Compound, Theory, Remark, Result
gas-phase reaction NbF4(NH2) → NbF4 + NH2, ωB97M-V//PBE0-D3(BJ), not checked against measurements, DH_298 (bond dissociation enthalpy) 340.3 kJ/mol; ΔG_r at 298 K and 1 bar 290 kJ/mol; ΔG_r at 500 K and 1 bar 256 kJ/mol; ΔG_r at 700 K and 1 bar 223 kJ/mol
the gas-phase reaction Zr(NMe2)2(OiPr)2 → Zr(NMe2)(OiPr)2 + NMe2, PBE0-D3(BJ), not checked against measurements, DH_298 (bond dissociation enthalpy) 344.3 kJ/mol; molar reaction entropy Δ_rS_m at 298 K and 1 bar 190 J/(mol K)